* Ca3TlN (Pm-3m), Ca_Tl×, 40-atom cell, from the pure elements: DFT (LDA) (remark: doubtful) formation energy 1.72 eV
* K<sub>4</sub>OBr<sub>2</sub> (100) surface (I4/mmm), 12.8-Å-thick slab: r2SCAN+D4 surface energy 0.24 J/m2
* SrAu<sub>6</sub>Ge (11-20) surface (R-3m), 13.7-Å-thick slab: DFT-PBEsol surface energy 0.89 J/m2
* Cd3Zn2S5 (Imm2), (100) surface, 4.0 Å film: HSE12s electron affinity 3.35 eV
* thortveitite-type Sc2Ge2O7 (C2/m), P substituting for O (site 2 of 3), 1 in 21: DFT-PBEsol theoretical gap between filled and empty levels 0.764 eV
* ScZrN2 (R-3m), (10-10) surface, 9.2 Å film: r2SCAN+SOC density of states within about 0.2 eV of the Fermi level 0.340 states/eV per atom
* In<sub>3</sub>As<sub>2</sub>P (Cmc2<sub>1</sub>): SOGGA transverse speed of sound in a polycrystal 2.237 km/s, elastic Debye temperature 248.4 K
* MgAgAs-type LuPtSb, point defect As<sub>Sb</sub>, substituted fraction x = 1/8: DFT-r2SCAN substitution energy 0.36 eV
* Fe<sub>7</sub>PtNi<sub>6</sub> (P4/mmm), point defect Co<sub>Ni</sub> (site 2 of 3), x_Co = 8.33%: DFT-r2SCAN density of states within about 0.4 eV of the Fermi level 0.654 states/eV per atom, spin polarisation near the Fermi level -58.45 %, net spin moment of the cell 49.51 μB, largest spin moment on one atom 2.946 μB
* Ni<sub>2</sub>Pd<sub>4</sub>AgBi (P4/mmm): DFT-HSE06 density of states within about 0.4 eV of the Fermi level 0.277 states/eV per atom, spin polarisation near the Fermi level -2.13 %, largest spin moment on one atom 1.006 μB, energy of mixing from Pd6AgBi and Ni6AgBi in the P4/mmm structure -125.7 meV/atom
* NaBa<sub>3</sub>Ta<sub>2</sub>O<sub>9</sub> (P-3m1), point defect V<sub>Ta</sub><sup>0</sup>, 45-atom simulation cell: DFT-r2SCAN density of states within about 0.4 eV of the Fermi level 0.674 states/eV per atom
* Au<sub>2</sub>Ag<sub>3</sub> (100) surface (Fdd2), 9.7-Å-thick slab: DFT-PBEsol theoretical band gap 0.00 eV
* CdGeN<sub>2</sub> (Pna2<sub>1</sub>): PBEsol0 theoretical band gap 2.94 eV
* Hf3Ti2Se8Te2, Sb substituting for Se (site 1 of 8) in a sheet, 1 in 16: DFT-r2SCAN substitution energy 2.19 eV
* C15 TiCo<sub>2</sub>, point defect Cu<sub>Co</sub>, substituted fraction x = 1/16: DFT-r2SCAN substitution energy 0.35 eV
* Hf<sub>4</sub>SnC<sub>2</sub>Se (P-6m2): DFT-r2SCAN lattice constant a 3.388 Å, lattice constant c 13.38 Å
* BaWN3 (C2/m), Se substituting for N (next to 1 N), 1 in 18: OFR2 theoretical widest gap near the Fermi level 0.782 eV, theoretical gap between filled and empty levels 0.000 eV
* Cd<sub>4</sub>ZnSe<sub>2</sub>Te<sub>3</sub> (R3m): HSE12 theoretical band gap 1.44 eV
* Cs3Rb2AuSb2 (R-3m): DFT-HSE06 formation energy -0.51 eV/atom
* Mn<sub>2</sub>Fe<sub>4</sub>CoPd<sub>5</sub> (Pmm2): DFT-PBEsol (remark: not the ground state) density 9.706 g/cm³, mean distance to the nearest neighbour 2.595 Å, lattice constant a 2.714 Å, lattice constant b 3.576 Å, lattice constant c 16.29 Å, mean distance from Pd to its 12 nearest neighbours 2.664 Å
* W<sub>5</sub>Ag<sub>2</sub> (C2/m): DFT-r2SCAN volume 16.2 Å³/atom
* Ga2AlNP2 (I-4m2), (100) surface, 5.5 Å film: HISS theoretical band gap 1.39 eV
* PtInF<sub>6</sub> (P-1), point defect V<sub>In</sub><sup>0</sup>, 32-atom simulation cell: DFT-HSE06 density of states within about 0.4 eV of the Fermi level 0.155 states/eV per atom
* SrAu<sub>4</sub>As<sub>2</sub> (P4<sub>2</sub>/mnm): GAM density of states within about 0.4 eV of the Fermi level 0.280 states/eV per atom